| Crystal | System | Theory | Remark | S_gas − S_solid at 298 K and 1 bar [J/(mol K)] |
|---|---|---|---|---|
| molecular solid Pb(C₄H₁₀NS)₂ (C₄H₁₀NS SMILES: CN(C)CC[S-]) | molecular crystal, space group P212121, 4 formula units per primitive cell, an ordered model of a disordered crystal | rev-vdW-DF2 | this method missed its lab check on differences between like compounds; probably too high, as the crystal has no thermal expansion or disorder | 220 |
| solid Re(Et)O3 | P21/c molecular crystal with 4 formula units in the primitive unit cell | rev-vdW-DF2 | this method missed its lab check on differences between like compounds; probably too high, as the crystal has no thermal expansion or disorder | 184 |